Calculated properties

Formula  Case  Method  Remark  Core-level Hf 4f7/2 binding energy (from the vacuum level of the adsorbate-free surface, calibrated to one measured line) [eV]
OH-terminated m-HfO$_2$($\bar{1}$11) (terminal OH: 2.3 nm⁻², bridging OH: 2.3 nm⁻²)  surface Hf atom (bonded to 6 O, and to Cl of the adsorbate; 1.8 Å below the adsorbate-free surface's top heavy atom; one of 2 alike) beside intact adsorbed GaCl3, coverage 0.76 per nm²  HSE06 ΔSCF on r²SCAN+rVV10 geometries  its lab check passed, but had no case like this; its calibration, in a metal, may not carry over; less sure for a transition metal in a compound  21.41